Calculated properties

* (010)-oriented Mg4La2IrRh surface (Amm2), 10.4 Å film: DFT-r2SCAN density of states within about 0.2 eV of the Fermi level 0.588 states/eV per atom
* (100)-oriented Hf2Te surface (C2/m), 15.1 Å film: DFT-r2SCAN density of states within about 0.2 eV of the Fermi level 0.652 states/eV per atom
* (110)-oriented ZrAuZn2 surface (F-43m), 9.1 Å film: DFT-r2SCAN density of states within about 0.2 eV of the Fermi level 0.456 states/eV per atom
* (11-20)-oriented Co3Cu4 surface (R3m), 6.2 Å film: r²SCAN+rVV10 density of states within about 0.2 eV of the Fermi level 0.525 states/eV per atom, spin polarisation near the Fermi level -43.26 %, largest spin moment on one atom 2.119 μB